[r²SCAN] CdAlSiAs3 (P31): calculated band-gap energy = 1.05 eV
[r2SCAN+D4] thorium(IV) sulfide (ThS2) (P63/mmc): magnetization M = 0.00 μ_B/atom
[HSE06] PbGeTeSe (R3m): calculated direct gap Eg^dir = 1.02 eV
[r²SCAN] LaPt (Cmcm), (101) face: E_surf = 0.91 J/m²
[RPBE] Pb4Bi2Te (R-3m), compare: mixture: V0 (RPBE) = 37.56 Å³/atom, RPBE formation energy = -0.066 eV per atom
[r²SCAN] Sm5YN4 (P2/c): K0 = 92 GPa
[r2SCAN, from the optical spectrum] Mg13GeO12 (P63/mmc): plasma frequency of the conduction electrons = 3.27 eV
[r²SCAN] IrPtGa3 (P-4c2): calculated band-gap energy = 0.00 eV